Computed values

* YPtGe [Pnma]: r²SCAN highest phonon frequency 240 cm-1, mean phonon frequency 133 cm-1, Debye temperature of the mean phonon frequency 256 K, widest phonon gap 8 cm-1, zero point energy 24.8 meV/atom, isochoric specific heat at 298 K 0.202 J/(g K)